* EuTh4As5 (#12): r2SCAN+rVV10 Th–As nearest-neighbor distance 2.98 angstrom, Eu–As nearest-neighbor distance 3.02 angstrom